{"compound": "attack of H₂SO₄(aq) that breaks the Si–N bond of Si(NHSiH₃)₂F-NHSiH₃ (a cluster representing silicon nitride)", "system": "3 extra explicit H2O, [preassociated etchant] = 1 M, associative alternative to the lowest-energy path found", "method": "LC-ωPBE-D3(BJ)/SMD//B3LYP-D4", "remark": "this method missed its lab check; ωB97M-V's Si-N barriers are far below those from measured etch rates", "free energy of activation ΔG_act (25 °C, max. rise from reactants or any prior minimum) [kJ/mol]": 47.7}
{"compound": "MgO", "space_group": "Fm3̄m, #225", "system": "under (111)[112̄] shear, all other stress components relaxed", "method": "RPBE", "remark": "past the first instability in r2SCAN", "shear component of the Cauchy stress at an imposed shear strain of 21% [GPa]": 17.8, "shear component of the Cauchy stress at an imposed shear strain of 24.5% [GPa]": 19.5, "shear component of the Cauchy stress at an imposed shear strain of 28% [GPa]": 20.8, "shear component of the Cauchy stress at an imposed shear strain of 31.5% [GPa]": 21.8, "shear component of the Cauchy stress at an imposed shear strain of 35% [GPa]": 22.3, "shear component of the Cauchy stress at an imposed shear strain of 38.5% [GPa]": 22.5}